Computed values

Calculations on Cu1 Na4 O3 [Cm] with r2SCAN+U yield a shear modulus of 30 GPa and a Young's modulus (Y) of 77 GPa.

Calculations on Hf4 Li6 Na6 S18 Ti3 [P-1] with r²SCAN yield a shear modulus of 33 GPa and a Young's modulus (Y) of 81 GPa.

Calculations on FePO4 [P-1] with r2SCAN+U yield a shear modulus of 35 GPa and a Young's modulus (Y) of 91 GPa.

Calculations on N2 Na1 Nb1 [R-3m] with r²SCAN yield a shear modulus of 103 GPa and a Young's modulus (Y) of 249 GPa.

Calculations on Po4 S1 Sb4 Se1 [P2/m] with r2SCAN+D4 yield a shear modulus of 19 GPa and a Young's modulus (Y) of 47 GPa.

With r²SCAN, we obtain for Mg15Ni7Al8O15 [P4/mmm] a shear modulus of 116 GPa and a Young's modulus (Y) of 282 GPa.

Calculations on In1 Mn1 Mo1 O4 [Imma] with r2SCAN+U yield a shear modulus of 48 GPa and a Young's modulus (Y) of 131 GPa.

Calculations on SrLaAlO4 [I4mm] with r²SCAN yield a shear modulus of 90 GPa and a Young's modulus (Y) of 228 GPa.